{"formula": "La₂CdSi", "sg": "Amm2", "xc": "r2SCAN meta-GGA", "remark": "doubtful: it includes the strain energy of another functional's geometry", "ΔH_f [eV/atom]": -0.54}
{"formula": "VSnSe4", "case": "sheet", "xc": "PET-OMat-S (machine-learned potential)", "ΔH_f [eV/atom]": -0.45}
{"formula": "ordered Hf₀.₇₅Zr₀.₂₅O₂", "sg": "P4̄m2", "xc": "SCAN", "remark": "doubtful: it includes the strain energy of another functional's geometry", "ΔH_f [eV/atom]": -3.87}
{"formula": "MgCrO₄", "sg": "I4₁/amd", "experiment": "MgCrO4 (phase not stated): formation enthalpy -318.3 kcal/mol", "xc": "DFT (PBEsol)", "ΔH_f [eV/atom]": -2.15}
{"formula": "PtNi₃GeSi₃", "sg": "Pm", "xc": "SevenNet-l3i5 (machine-learned potential)", "ΔH_f [eV/atom]": -0.51}
{"formula": "B2 NiTi", "sg": "Pm-3m", "experiment": "formation enthalpy -68 kJ/mol (B2)", "xc": "SevenNet-0 (machine-learned potential)", "ΔH_f [eV/atom]": -0.40}
{"formula": "K₄MnPtF₁₂", "sg": "R3̄m", "xc": "r2SCAN meta-GGA", "remark": "doubtful: it includes the strain energy of another functional's geometry", "ΔH_f [eV/atom]": -2.68}
{"formula": "Cd₂Sb₂O₇", "sg": "Fd3̄m", "xc": "DFT (PBEsol)", "remark": "doubtful", "ΔH_f [eV/atom]": -1.37}